Computed values

compound  system  method  remark  core-level Zn 2p3/2 binding-energy shift (relative to the substrate's own line) [eV]  initial-state part of the Zn 2p3/2 shift (relative to the substrate's own line) [eV]  final-state (screening) part of the Zn 2p3/2 shift (relative to the substrate's own line) [eV]
wurtzite ZnO(10-10) fluorinated to 11.9 F/nm²  surface Zn atom (bonded to 2 O and 2 F, and to O of the adsorbate; 2.6 Å below the adsorbate-free surface's top heavy atom) beside reacted hexafluoroacetylacetone (enol) (split into C5HF6O2 (on Zn) and H (on O)), coverage 0.75 per nm²  r2SCAN ΔSCF on r2SCAN+rVV10 geometries  its lab check passed, but had no case like this; the surface is metastable, as it has a lower form; other products may be lower  0.76  0.22  0.54